Computed values

Calculations on monoclinic LaGa in C2/m with r2SCAN+rVV10 yield a heat of formation of -0.7 eV/atom.
With r2SCAN+rVV10, we obtain for rhombohedral TiNb2C2 in R-3m a rigidity modulus of 143 GPa and a Young's modulus E of 358 GPa.
Calculations on monoclinic C5H9ON in P2_1/c with r2SCAN+rVV10 yield a self-trapped hole (STH) binding energy of 0.342 eV and an energy of the self-trapped hole level above the valence band maximum of 1.49 eV.
Calculations on the (2 1 1) face of cubic Lu3Sb5O12 in I-43m with DFT-r2SCAN (remark: may be polar) yield a specific surface energy of 0.9 J/m^2.
Calculations on the (21-30) face of hexagonal NbAl2 in P6_3/mmc with DFT-r2SCAN yield a specific surface energy of 1.6 J/m^2.
With DFT-r2SCAN, we obtain for the (01-15) face of rhombohedral Hf2V3Co in R-3m (NM calculation) a work function of 3.9 eV.
Calculations on the (2 2 1) face of tetragonal Nb4NiGa in P4/mcc (NM calculation) with DFT-r2SCAN yield a work function of 4.1 eV.
Calculations on MnGaAl2 in P42/mnm with DFT-r2SCAN yield a net magnetization of 0.0 μ_B/atom.
Calculations on hexagonal Hf2Fe3Ir in P6_3/mmc with DFT-r2SCAN yield a rigidity modulus of 87 GPa and a Young's modulus E of 226 GPa.
With r2SCAN+U, we obtain for orthorhombic CaVO3 in Pnma a B0 of 186 GPa.
With DFT-r2SCAN, we obtain for the (1 0 1) face of tetragonal Ca2HgZnS4 in I-42m (remark: may be polar) a specific surface energy of 0.8 J/m^2.
With DFT-r2SCAN, we obtain for tetragonal U2TcN2 in I4/mmm a crystal density of 13.52 g/cm³, a signed distance to the hull of all other phases (positive above) of 42 meV atom⁻¹, a cohesive energy of the solid of 6.52 eV/atom and a DOS at the Fermi level of 0.94 per eV per atom.